First-principles data

Calculations on CuV2Se4 [Fd-3m, cubic] (double counting: fixed, bands: r2scan, kelvin: 600) with r2SCAN+DMFT at 600 K with a fixed double counting, paramagnetic yield a DMFT spectral gap in the paramagnetic state of 0.0 eV, a largest PM-state long-lived site magnetic moment along one axis calculated with DMFT of 1.58 μ_B and a largest equal-time local moment ⟨m_z²⟩^(1/2) from dynamical mean-field theory (DMFT) of 2.21 μ_B.